{"formula": "Al4IrRh3", "sg": "P4/mmm, no. 123", "xc": "MS1", "computed band gap [eV]": 0.00}
{"formula": "MoTi4GeSi2", "sg": "Cmcm, no. 63", "xc": "HISS", "computed band gap [eV]": 0.00}
{"formula": "Pt2Fe4NbTa", "sg": "P4/mmm, no. 123", "case": "non-spin-polarized", "xc": "r²SCAN", "computed band gap [eV]": 0.00}
{"formula": "CdInZr4C2", "sg": "P-6m2, no. 187", "xc": "r²SCAN", "computed band gap [eV]": 0.00}
{"formula": "CrGeAl2", "sg": "I4/mmm, no. 139", "case": "shear strain of +3.6% between the [100] and [001] directions", "xc": "PBEsol+DMFT", "computed band gap [eV]": 0.00}
{"formula": "WMoNb2Se8", "sg": "Pm, no. 6", "case": "-2% (001) biaxial strain", "xc": "LDA", "computed band gap [eV]": 0.00}
{"formula": "In3HgZn2Ba6", "sg": "Immm, no. 71", "case": "shear strain of +4.5% between the [010] and [100] directions", "xc": "HSE06", "computed band gap [eV]": 0.00}
{"formula": "Zr2Y2O7", "sg": "Fd-3m, no. 227", "xc": "HSEsol", "computed band gap [eV]": 4.37}
{"formula": "CsFeF6", "sg": "R-3m", "xc": "evGW@r²SCAN", "computed band gap [eV]": 7.26}
{"formula": "chalcopyrite ZnSiAs2", "case": "uniaxial ε_[001] = +3.6%, ε⊥ = 0", "xc": "HSE06", "computed band gap [eV]": 1.80, "experiment": "unstrained ZnSiAs2 (chalcopyrite, I-42d): band gap = 1.7 eV (300 K, direct)"}
{"formula": "Cu2ScYO2Se2", "sg": "P4mm, no. 99", "xc": "LDA", "computed band gap [eV]": 1.06}
{"formula": "PtTiS3Te", "sg": "P3m1, no. 156", "xc": "LDA", "computed band gap [eV]": 0.00}
{"formula": "FeCuC5N6O", "sg": "I4mm", "case": "-0.8% biaxial strain in the (110) plane", "xc": "r²SCAN", "computed band gap [eV]": 1.77}
{"formula": "AgPt5", "sg": "P4/mmm, no. 123", "case": "+1.6% (100) biaxial strain", "xc": "WC", "computed band gap [eV]": 0.00}
{"formula": "CuCdAs", "sg": "I41md, no. 109", "case": "with the lattice vectors of CaCuAs", "xc": "PBEsol", "computed band gap [eV]": 0.00}
{"formula": "Ag2Pd5Te", "sg": "I4mm, no. 107", "case": "ε_[001] = -1.2%, uniaxial", "xc": "optB88-vdW", "computed band gap [eV]": 0.00}
{"formula": "CuV", "sg": "P4/mmm, no. 123", "case": "with the lattice vectors of VNi", "xc": "HSE06", "computed band gap [eV]": 0.00}
{"formula": "AlTi2N", "sg": "P63/mmc, no. 194", "case": "ε_[0001] = -0.8%, uniaxial", "xc": "LDA", "computed band gap [eV]": 0.00, "experiment": "unstrained AlTi2N (MAX phase, P63/mmc): band gap = 0 eV (a metal, no gap)"}
{"formula": "AgH2OCl", "sg": "Pmma", "xc": "HSE06", "remark": "doubtful: it relaxed to a cell whose proportions differ from the given one's by over 8%", "computed band gap [eV]": 3.06}
{"formula": "Ni5Mn3", "sg": "Cmmm, no. 65", "case": "ε_[010] = -2%, uniaxial", "xc": "PBEsol+DMFT", "computed band gap [eV]": 0.00}
{"formula": "SiCl3", "sg": "R-3, no. 148", "case": "pressure: 1.5 GPa", "xc": "r²SCAN", "computed band gap [eV]": 5.51}
{"formula": "Ag8Ni", "sg": "I4/mmm, no. 139", "xc": "SCAN", "computed band gap [eV]": 0.00}
{"formula": "Hf4CN2", "sg": "P1", "case": "P1 order with 75% unlike pairs", "xc": "optB88-vdW", "computed band gap [eV]": 0.00}
{"formula": "AgSn2Se3", "sg": "Immm", "case": "+1% biaxial strain in the (001) plane", "xc": "MS0", "computed band gap [eV]": 0.00}